First-principles data

r2SCAN gives the strontium–fluorine complex (Sr_Hf–F_O) in HfO2 (No. 29) (lowest-energy configuration for each charge state) (remark: not checked against measurements) a relaxation volume (charge -1, Fermi level at the valence band top) of 13.3 Å³, a relaxation volume (charge -1, Fermi level at the conduction band bottom) of 11.5 Å³, a slope of the formation energy with tensile biaxial strain in the (001) plane (charge -1, Fermi level at the valence band top) of -233 meV/% and a slope of the formation energy with tensile strain under uniaxial stress along [100] (charge -1, Fermi level at the valence band top) of -55 meV/%.
DD-r²SCAN predicts that Hf on Al's site next to S on N's site in wurtzite AlN (P63mc) (in its lowest form at each charge) (remark: the pair may not be bound; not checked against measurements) has a relaxation volume (charge +2, Fermi level at the valence band top) of 20.4 Å³, a relaxation volume (charge +2, Fermi level at the conduction band bottom) of 34.5 Å³, a slope of the formation energy with tensile biaxial strain in the (001) plane (charge +2, Fermi level at the valence band top) of -348 meV/% and a slope of the formation energy with tensile strain under uniaxial stress along [100] (charge +2, Fermi level at the valence band top) of -124 meV/%.
r2SCAN predicts that a bromine interstitial defect (Br_i) in zinc-blende ZnS (ground-state configuration along the migration path) (remark: not checked against measurements) has a relaxation volume (charge +1, Fermi level at the valence band top) of 35.1 Å³ and a relaxation volume (charge +1, Fermi level at the conduction band bottom) of 44.5 Å³.
DD-r²SCAN predicts that the manganese–germanium complex (Mn_Ga–Ge_Ga) in GaN (lowest-energy configuration for each charge state) (remark: not checked against measurements) has a relaxation volume (charge 0) of 3.0 Å³, a slope of the formation energy with tensile biaxial strain in the (001) plane (charge 0) of -69 meV/%, a slope of the formation energy with tensile strain under uniaxial stress along [100] (charge 0, minimum over orientations) of -31 meV/% and a slope of the formation energy with tensile strain under uniaxial stress along [100] (charge 0, maximum over orientations) of -19 meV/%.
DD-r²SCAN gives Zr on In's site in zinc-blende InP (F-43m) (in its lowest form at each charge) a relaxation volume (charge +1, Fermi level at the valence band top) of 3.9 Å³, a relaxation volume (charge +1, Fermi level at the conduction band bottom) of 17.9 Å³, a slope of the formation energy with tensile biaxial strain in the (001) plane (charge +1, Fermi level at the valence band top) of -16 meV/% and a slope of the formation energy with tensile strain under uniaxial stress along [110] (charge +1, Fermi level at the valence band top) of -8 meV/%.
DD-r²SCAN gives the chlorine–aluminum complex (Cl_O–Al_Zr) in monoclinic ZrO2 (No. 14) (lowest-energy configuration for each charge state) (remark: not checked against measurements) a relaxation volume (charge 0) of 5.6 Å³, a slope of the formation energy with tensile biaxial strain in the (001) plane (charge 0) of 40 meV/% and a slope of the formation energy with tensile strain under uniaxial stress along [100] (charge 0) of -26 meV/%.
r2SCAN predicts that Br trapped at a vacancy of Sc in Al3Sc (Pm-3m) (Br next to 12 Al) (remark: rough, from a coarse k-mesh) has a relaxation volume of 10.2 Å³.
r2SCAN gives the lithium–gallium complex (Li_Zn–Ga_Zn) in ZnO (lowest-energy configuration for each charge state) (remark: not checked against measurements) a relaxation volume (charge 0) of -3.7 Å³, a slope of the formation energy with tensile biaxial strain in the (001) plane (charge 0) of 34 meV/%, a slope of the formation energy with tensile strain under uniaxial stress along [100] (charge 0, minimum over orientations) of 8 meV/% and a slope of the formation energy with tensile strain under uniaxial stress along [100] (charge 0, maximum over orientations) of 9 meV/%.
DD-r²SCAN gives a vacancy of Si next to interstitial H in 4H-SiC (P63mc) (in its lowest form at each charge) (remark: the spin is unsure; not checked against measurements) a relaxation volume (charge -1, Fermi level at the valence band top) of 3.0 Å³, a relaxation volume (charge -1, Fermi level at the conduction band bottom) of 2.6 Å³, a slope of the formation energy with tensile biaxial strain in the (001) plane (charge -1, Fermi level at the valence band top) of -16 meV/% and a slope of the formation energy with tensile strain under uniaxial stress along [100] (charge -1, Fermi level at the valence band top) of -6 meV/%.
DD-r²SCAN gives the carbon–carbon complex (C_N–C_N) in sinoite (Si2N2O) (lowest-energy configuration for each charge state) (remark: not checked against measurements) a relaxation volume (charge 0) of 9.4 Å³.
PBEsol predicts that copper replacing tantalum (Cu_Ta) in B1 TaC (remark: not checked against measurements) has a relaxation volume of -0.6 Å³, a slope of the formation energy with tensile biaxial strain in the (001) plane of 23 meV/% and a slope of the formation energy with tensile strain under uniaxial stress along [100] of 10 meV/%.
HSE06 gives the vacancy–aluminum complex (V_O–Al_Si) in ZrSiO4 (No. 141) (lowest-energy configuration for each charge state) (remark: not checked against measurements) a relaxation volume (charge +2, Fermi level at the valence band top) of 5.6 Å³ and a relaxation volume (charge +2, Fermi level at the conduction band bottom) of 14.5 Å³.